transition state of the gas-phase oxidative addition Rh(acac) + H2S → RhH(acac)(SH), singlet path, step 2 of 2; acac: acetylacetonate | ωB97X-D3(BJ) | S-H distance (bond that the reaction breaks) 1.67 Å | S-H Mayer bond order (bond that the reaction breaks) 0.43 | Rh-S distance (bond that the reaction forms) 2.31 Å | Rh-S Mayer bond order (bond that the reaction forms) 0.80 | Rh-H distance (bond that the reaction forms) 1.59 Å | Rh-H Mayer bond order (bond that the reaction forms) 0.58